Within r2SCAN, GeIrSi2Sr in I4mm is found to have a states at the Fermi level per eV per atom of its element (Sr 4d) of 0.24, a states at the Fermi level per eV per atom of its element (Ir 5d) of 0.38, a states at the Fermi level per eV per atom of its element (Ge 4s) of 0.031, a states at the Fermi level per eV per atom of its element (Ge 4p) of 0.32 and a states at the Fermi level per eV per atom of its element (Si 3p) of 0.25. Within r2SCAN, CMn6W6 in Fd-3m is found to have a states at the Fermi level per eV per atom of its element (W 5d) of 0.58, a states at the Fermi level per eV per atom of its element (Mn 3d) of 0.70 and a states at the Fermi level per eV per atom of its element (C 2p) of 0.080. B2Co5Mg2Sn in P4/mbm was studied in r2SCAN, where its states at the Fermi level per eV per atom of its element (Co 3d) equals 0.41, its states at the Fermi level per eV per atom of its element (Sn 5s) equals 0.015, its states at the Fermi level per eV per atom of its element (Sn 5p) equals 0.13 and its states at the Fermi level per eV per atom of its element (B 2p) equals 0.12. As2Ni2Sr in P4/nmm was studied in r2SCAN, where its states at the Fermi level per eV per atom of its element (Sr 4d) equals 0.35, its states at the Fermi level per eV per atom of its element (Ni 3d) equals 0.85, its states at the Fermi level per eV per atom of its element (As 4s) equals 0.055 and its states at the Fermi level per eV per atom of its element (As 4p) equals 0.45. Within r2SCAN, Pd8Al21 in I41/a is found to have a states at the Fermi level per eV per atom of its element (Pd 4d) of 0.10 and a states at the Fermi level per eV per atom of its element (Al 3p) of 0.18. Within r2SCAN, Ga3La5 in I4/mcm is found to have a states at the Fermi level per eV per atom of its element (La 5d) of 1.04, a states at the Fermi level per eV per atom of its element (La 4f) of 0.098, a states at the Fermi level per eV per atom of its element (Ga 4s) of 0.030 and a states at the Fermi level per eV per atom of its element (Ga 4p) of 0.37. Cr3VW in Cmcm was studied in r2SCAN, where its states at the Fermi level per eV per atom of its element (V 3d) equals 0.45, its states at the Fermi level per eV per atom of its element (W 5d) equals 0.29 and its states at the Fermi level per eV per atom of its element (Cr 3d) equals 0.26. Within r2SCAN+rVV10, Bi3SbTe2 in C2/c is found to have a states at the Fermi level per eV per atom of its element (Bi 6s) of 0.014, a states at the Fermi level per eV per atom of its element (Bi 6p) of 0.96, a states at the Fermi level per eV per atom of its element (Sb 5s) of 0.11, a states at the Fermi level per eV per atom of its element (Sb 5p) of 0.16, a states at the Fermi level per eV per atom of its element (Te 5s) of 0.077 and a states at the Fermi level per eV per atom of its element (Te 5p) of 0.21. Within r2SCAN, InMg2Zn in Pmmm is found to have a states at the Fermi level per eV per atom of its element (Zn 3d) of 0.007, a states at the Fermi level per eV per atom of its element (In 5s) of 0.092 and a states at the Fermi level per eV per atom of its element (In 5p) of 0.47. Within r2SCAN+rVV10, As2Hg in C2/m is found to have a states at the Fermi level per eV per atom of its element (Hg 5d) of 0.005, a states at the Fermi level per eV per atom of its element (As 4s) of 0.006 and a states at the Fermi level per eV per atom of its element (As 4p) of 0.12. La3MgPt8 in R3m was studied in r2SCAN, where its states at the Fermi level per eV per atom of its element (La 5d) equals 0.34, its states at the Fermi level per eV per atom of its element (La 4f) equals 0.060 and its states at the Fermi level per eV per atom of its element (Pt 5d) equals 0.30. CuPd2Sn in P4/mmm was studied in r2SCAN, where its states at the Fermi level per eV per atom of its element (Pd 4d) equals 0.25, its states at the Fermi level per eV per atom of its element (Cu 3d) equals 0.13, its states at the Fermi level per eV per atom of its element (Sn 5s) equals 0.051 and its states at the Fermi level per eV per atom of its element (Sn 5p) equals 0.54. Mg5AuIn2 in Pbam was studied in r2SCAN, where its states at the Fermi level per eV per atom of its element (Au 5d) equals 0.051, its states at the Fermi level per eV per atom of its element (In 5s) equals 0.085 and its states at the Fermi level per eV per atom of its element (In 5p) equals 0.64. Within r2SCAN, Nb2Ti3Zn3 in Immm is found to have a states at the Fermi level per eV per atom of its element (Ti 3d) of 1.03, a states at the Fermi level per eV per atom of its element (Nb 4d) of 0.79 and a states at the Fermi level per eV per atom of its element (Zn 3d) of 0.019. Within r2SCAN+rVV10, SeTeY in Immm is found to have a states at the Fermi level per eV per atom of its element (Y 4d) of 0.055, a states at the Fermi level per eV per atom of its element (Te 5s) of 0.021, a states at the Fermi level per eV per atom of its element (Te 5p) of 0.33 and a states at the Fermi level per eV per atom of its element (Se 4p) of 0.088. Within r2SCAN, Pt2SnU2 in P4_2/mnm is found to have a states at the Fermi level per eV per atom of its element (U 6d) of 0.46, a states at the Fermi level per eV per atom of its element (U 5f) of 1.10, a states at the Fermi level per eV per atom of its element (Pt 5d) of 0.10, a states at the Fermi level per eV per atom of its element (Sn 5s) of 0.020 and a states at the Fermi level per eV per atom of its element (Sn 5p) of 0.21. Within r2SCAN+U, BiMgNi2O6 in R3 is found to have a states at the Fermi level per eV per atom of its element (Bi 6s) of 0.002, a states at the Fermi level per eV per atom of its element (Bi 6p) of 0.009, a states at the Fermi level per eV per atom of its element (Ni 3d) of 0.27 and a states at the Fermi level per eV per atom of its element (O 2p) of 0.22. Within r2SCAN, La2Pd3Ge in Fmmm is found to have a states at the Fermi level per eV per atom of its element (La 5d) of 0.59, a states at the Fermi level per eV per atom of its element (La 4f) of 0.098, a states at the Fermi level per eV per atom of its element (Pd 4d) of 0.33, a states at the Fermi level per eV per atom of its element (Ge 4s) of 0.029 and a states at the Fermi level per eV per atom of its element (Ge 4p) of 1.24. Within r2SCAN, InMg2Pt2 in C2/c is found to have a states at the Fermi level per eV per atom of its element (Pt 5d) of 0.16, a states at the Fermi level per eV per atom of its element (In 5s) of 0.053 and a states at the Fermi level per eV per atom of its element (In 5p) of 0.51. Within r2SCAN, Cu2InPd9 in P4/mmm is found to have a states at the Fermi level per eV per atom of its element (Pd 4d) of 1.02, a states at the Fermi level per eV per atom of its element (Cu 3d) of 0.15, a states at the Fermi level per eV per atom of its element (In 5s) of 0.13 and a states at the Fermi level per eV per atom of its element (In 5p) of 0.18. UFe2Ni in P4/mmm was studied in r2SCAN, where its states at the Fermi level per eV per atom of its element (U 6d) equals 0.22, its states at the Fermi level per eV per atom of its element (U 5f) equals 1.12, its states at the Fermi level per eV per atom of its element (Fe 3d) equals 0.67 and its states at the Fermi level per eV per atom of its element (Ni 3d) equals 0.38. Within r2SCAN, MnAl10 in Fd-3m is found to have a states at the Fermi level per eV per atom of its element (Mn 3d) of 0.62 and a states at the Fermi level per eV per atom of its element (Al 3p) of 0.17. Within r2SCAN, RhSi2 in Cmce is found to have a states at the Fermi level per eV per atom of its element (Rh 4d) of 0.20 and a states at the Fermi level per eV per atom of its element (Si 3p) of 0.13. Within r2SCAN, BaPdPt in Imma is found to have a states at the Fermi level per eV per atom of its element (Ba 5d) of 0.17, a states at the Fermi level per eV per atom of its element (Pd 4d) of 0.12 and a states at the Fermi level per eV per atom of its element (Pt 5d) of 0.20.